Simulation summary

HSE06 hybrid DFT predicts that monoclinic rubidium tin antimonide Rb₃SnSb₃ (Cm, No. 8) has a calculated bandgap of 0.16 eV.
HSE06 hybrid DFT gives orthorhombic Ga₂GeO₄ (Ama2, No. 40) a calculated bandgap of 4.66 eV.
r2SCAN meta-GGA gives orthorhombic Ag₃BSe₄ (Pmn2₁, No. 31) a calculated bandgap of 0.00 eV.
HSE06 hybrid DFT predicts that monoclinic Fe(HF₂)F₂ (C2/c, No. 15) has a calculated bandgap of 5.18 eV.
r2SCAN meta-GGA gives tetragonal Ca₂Ag₄Ga₃Sn intermetallic (P4̄m2, No. 115) a calculated bandgap of 0.00 eV.
r2SCAN meta-GGA gives rhombohedral titanium gallium nitride Ti₆GaN (R3̄, No. 148) a calculated bandgap of 0.00 eV.
HSE06 hybrid DFT gives orthorhombic strontium tin telluride SrSn₃Te₄ (Cmmm, No. 65) a calculated bandgap of 0.50 eV.
r2SCAN meta-GGA predicts that orthorhombic Sc₄SiCBi (Cmcm, No. 63) has a calculated bandgap of 0.00 eV.